Simulation summary

| Compound | Space group | Case | Functional | Remark | Result |
|---|---|---|---|---|---|
| tetragonal PdAgSn intermetallic | P4/nmm | - | DFT-HSE06 | - | density of states within about 0.2 eV of the Fermi energy 0.304 states/eV per atom |
| monoclinic Ba2UP2O10 | C2/m | (100) biaxial strain, ε = +2.25% | DFT-r2SCAN | - | strain energy Es 4.094 meV/atom; avg. in-plane stress (+ = tension) 1.793 GPa |
| Pt3Te2 | Cmcm | - | DFT-r2SCAN | - | theoretical density 13.74 g cm⁻³; nearest-neighbor distance averaged over all atoms 2.703 Å; a-axis lattice constant 4.013 Å; unit-cell edge length b 13.16 Å; cell parameter along the c axis 7.696 Å; mean first-shell distance at the Pt site 2.922 Å |
| L12 TiPd3 | - | - | DFT-HSE06 | without LO-TO splitting | highest phonon wavenumber at q = 0 (without LO–TO splitting) 218 cm^-1 |